Simulation summary

PtCrZr₂ in Cmmm was studied in HSE06 hybrid DFT, where its electronic density of states near the Fermi level (within about 0.4 eV) equals 0.658 states/eV per atom, its spin polarization ratio near the Fermi energy equals -28.13 % and its highest spin moment of any atom equals 3.275 Bohr magnetons.

BaSrLa2Zn4Si4 in C2/m was studied in r2SCAN meta-GGA, where its electronic density of states near the Fermi level (within about 0.4 eV) equals 0.398 states/eV per atom, its Γ-point frequency of the computational cell's topmost phonon branch equals 315.1 cm^-1 and its ΔE_mix vs. P3̄m1 BaLaZn₂Si₂ and P3̄m1 SrLaZn₂Si₂ equals 4.727 meV atom⁻¹.

Within r2SCAN meta-GGA, Ni₃CaSr₂Si₆ in C2/m is found to have an electronic density of states near the Fermi level (within about 0.4 eV) of 0.330 states/eV per atom, a Γ-point frequency of the computational cell's topmost phonon branch of 363.7 cm^-1 and a ΔE_mix vs. R3̄m SrNiSi₂ and R3̄m CaNiSi₂ of 4.895 meV atom⁻¹.

Within DFT (PBEsol), AlAu₃In₃As₇ in R3m is found to have an electronic density of states near the Fermi level (within about 0.4 eV) of 0.455 states/eV per atom.

Rh₃SmC in Pm3̄m was studied in HSE06 hybrid DFT, where its electronic density of states near the Fermi level (within about 0.4 eV) equals 0.900 states/eV per atom, its spin polarization ratio near the Fermi energy equals 82.89 % and its highest spin moment of any atom equals 5.270 Bohr magnetons.

InSb in Cmcm was studied in AM05, where its electronic density of states near the Fermi level (within about 0.4 eV) equals 0.417 states/eV per atom.

Within r2SCAN meta-GGA, VCrRu2 in P4/mmm is found to have an electronic density of states near the Fermi level (within about 0.4 eV) of 0.947 states/eV per atom, a spin polarization ratio near the Fermi energy of 67.62 %, a Γ-point frequency of the computational cell's topmost phonon branch of 274.7 cm^-1 and a highest spin moment of any atom of 2.755 Bohr magnetons.

TaZr₃Y₄As₄ in C2/m was studied in DFT (PBEsol), where its electronic density of states near the Fermi level (within about 0.4 eV) equals 0.762 states/eV per atom, its G_VRH equals 56.86 GPa, its Young's modulus E in the Hill approximation equals 144.7 GPa, its Γ-point frequency of the computational cell's topmost phonon branch equals 254.5 cm^-1, its ΔE_mix vs. I4/mmm YZrAs and I4/mmm YTaAs equals 11.10 meV atom⁻¹ and its ν_VRH equals 0.272.

Ta3C2 in P4/mbm was studied in HSE06 hybrid DFT, where its electronic density of states near the Fermi level (within about 0.4 eV) equals 0.322 states/eV per atom and its Γ-point frequency of the computational cell's topmost phonon branch equals 579.2 cm^-1.

Within N12, SnAuZr₆ in Pm3̄ is found to have an electronic density of states near the Fermi level (within about 0.4 eV) of 0.882 states/eV per atom.

Rh₄Zr₄Zn₃Mg in I4mm (ε_[001] = -2.4%, uniaxial) was studied in r²SCAN+rVV10, where its electronic density of states near the Fermi level (within about 0.4 eV) equals 0.574 states/eV per atom, its energy difference ΔE with respect to the unstrained lattice equals 4.243 meV atom⁻¹ and its uniaxial tensile stress (negative in compression) equals -3.634 GPa.

Within HSE03, AlAgZr₂ in Cmmm is found to have an electronic density of states near the Fermi level (within about 0.4 eV) of 0.690 states/eV per atom.

V3AlC2 in P63/mmc was studied in HSE06 hybrid DFT, where its electronic density of states near the Fermi level (within about 0.4 eV) equals 0.349 states/eV per atom, its G_VRH equals 169.4 GPa, its Young's modulus E in the Hill approximation equals 405.4 GPa, its elastic tensor component C11 equals 449.4 GPa, its elastic tensor component C12 equals 94.06 GPa and its elastic tensor component C13 equals 129.2 GPa.

Within GAM, Ru₂SrGeP in I4mm is found to have an electronic density of states near the Fermi level (within about 0.4 eV) of 0.472 states/eV per atom.

Within DFT-LDA, Sr2CuO2Se in P4/mmm is found to have an electronic density of states near the Fermi level (within about 0.4 eV) of 0.358 states/eV per atom.

Within HSE06 hybrid DFT, Ir3NiSi2 in P-4m2 is found to have an electronic density of states near the Fermi level (within about 0.4 eV) of 0.392 states/eV per atom.